According to SevenNet-l3i5 (machine-learned potential), monoclinic PtPdSe$_{2}$S$_{2}$ [C2/m] (remark: doubtful: it includes the strain energy of another functional's geometry) has an excess enthalpy over a mechanical mixture of C2/m PtPdS$_{4}$ and C2/m PtPdSe$_{4}$ of -4.355 meV per atom.

According to SevenNet-l3i5 (machine-learned potential), monoclinic PtPdSeS$_{3}$ [Cm] (remark: doubtful: it includes the strain energy of another functional's geometry) has an excess enthalpy over a mechanical mixture of C2/m PtPdS$_{4}$ and C2/m PtPdSe$_{4}$ of 1.527 meV per atom.